Simulation summary

Within TASK, interstitial H near the interface of nitrided SiO2 on 4H-SiC(11-20) (3.8 Å into the 4H-SiC from interface 2, bonded to 1 C + 1 Si at charge +1, bonded to 3 Si at charge -1) (remark: one site in one model; shallow levels aren't counted) is found to have a stable charge state q at EF = EV (4H-SiC) of 1 e and a stable defect charge in the n-type limit (EF = E_CBM) of 4H-SiC of -1 e.